Computed values

With band alignment (HSE06, as a correction to r2SCAN+rVV10), we obtain for a (011) slab of orthorhombic Ag2SiO3 [P2_12_12_1] (against: water) a lesser of the available HER and OER overpotentials in neutral water at the HSE06 level of 0.05 eV.